Calculated properties

* Zr3GeO8 [I-42m], (110) surface: r²SCAN surface energy per unit area 1.6 J m⁻²
* CaHf4N6 [Cmcm]: r²SCAN bulk modulus K 196 GPa
* CuCdGaS3 [C2221]: r²SCAN E_form -0.7 eV/atom
* NdBi [Fm-3m]: r²SCAN E_form -1.2 eV/atom; vs observed: formation enthalpy = -53.2 kcal/mol (NaCl type)
* LaYTe3 [Cmcm]: HSE calculated bandgap 0.6 eV
* In4Sb3As [P-43m], Fe on In's site: the study of a defect (r2SCAN+rVV10, against HSE06's band edges) ΔH_f of the defect at E_F = E_VBM + E_g/2 in its most favorable growth limit 1.22 eV
* Na3Pd [Fm-3m], (100) surface: r²SCAN surface energy per unit area 0.4 J m⁻²
* ThB12(110) surface [Fm-3m]: r2SCAN+rVV10 surface energy per unit area 2.9 J m⁻²
* Fe10O11 [P-1]: r2SCAN+U cell volume per atom 10 Å3/atom
* chalcopyrite MgGeAs2: DD-r2SCANH with spin-orbit coupling calculated bandgap 1.6 eV
* ThCo2Sn2 [P4/nmm]: r²SCAN E_form -0.3 eV/atom
* ordered Mg0.2Zn0.8O(010) surface [Cmc21]: r²SCAN ionization energy 5.8 eV